Calculated properties

NiFeB in Pnma | DFT-r2SCAN | N(E) within ~0.4 eV of E_F 0.408 states/eV per atom | spin polarisation in the vicinity of the Fermi level -47.62 % | maximum spin magnetic moment on a single atom 2.704 Bohr magnetons